Calculated properties

Within r2SCAN+rVV10, a Cl atom (bonded to 3 Ru of the surface) of reacted MoOCl4 (split into Cl3MoO (on O and Ru) and Cl (on Ru)) on Ru(0001), with a quarter layer of O in hcp hollows (2×2) (coverage 0.99 per nm²) (remark: other products may be lower) is found to have a shortest Cl–Ru bond length to the surface of 2.45 Å, a d_max(Cl–Ru_surf) of 2.51 Å and a z coordinate relative to the highest non-hydrogen atom of the slab without adsorbate of 0.8 Å.